Simulation summary

NiVSb (P63/mmc, #194); SevenNet-0 (machine-learned potential); elastic Debye temperature θ_D: 248.3 K
AlIn2BSb4 (Amm2, #38); PET-MAD-S 1.6 (machine-learned potential); elastic Debye temperature θ_D: 240.5 K
ScNa2SbSe4 (P2/m, #10); PBEsol; elastic Debye temperature θ_D: 273.9 K
Ag2Mo2O7 (P-1); PBEsol; elastic Debye temperature θ_D: 235.7 K
AlBP2 (R3m); r2SCAN; elastic Debye temperature θ_D: 702.3 K
K2HgSiSe4 (I-42m), on the lattice of K2HgGeSe4; PBEsol; elastic Debye temperature θ_D: 165.6 K
Al4AsSb3 (I-42m); PBEsol; elastic Debye temperature θ_D: 301.1 K
Sn2HfLa2 (Immm, #71); PBEsol; elastic Debye temperature θ_D: 236.7 K
AgAu3Sb (C2/c); PBEsol; elastic Debye temperature θ_D: 131.0 K
GaAl2Zn3Rh6 (Cmmm, #65); PBEsol; elastic Debye temperature θ_D: 450.8 K
In7N2PAs4 (Imm2, #44); PET-OMAD-S+D3(BJ) (machine-learned potential); elastic Debye temperature θ_D: 258.5 K
ZnCdSr2O2Te2 (P3m1, #156); HSE06; elastic Debye temperature θ_D: 237.7 K
NaIn4I5 (R-3m); r2SCAN; elastic Debye temperature θ_D: 113.3 K
Sn3In3Ir4 (P2/m, #10); r2SCAN; elastic Debye temperature θ_D: 261.9 K
lutetium niobate (I41/amd, #141); PBEsol; elastic Debye temperature θ_D: 336.9 K
Si3CO8 (C2, #5); r2SCAN; elastic Debye temperature θ_D: 468.7 K